{"compound": "VW2Si6", "space_group": "I4/mmm, tetragonal", "system": "tantalum substituting for vanadium, 1 out of 4", "method": "rev-vdW-DF2", "DOS near E_F (about ±0.4 eV) [states/eV per atom]": 0.245}
{"compound": "Hf2MoPd (1 1 0)", "space_group": "Fm-3m, cubic", "system": "11.5 Å thick", "method": "DFT-LDA", "remark": "doubtful: it includes the strain energy of another functional's geometry", "surface energy γ [J/m²]": 2.36}